HfCrN (space group P4/nmm) was studied in PBEsol, where its minimum optical phonon frequency ω_min at the Γ point (imaginary modes negative) equals 109.5 cm-1.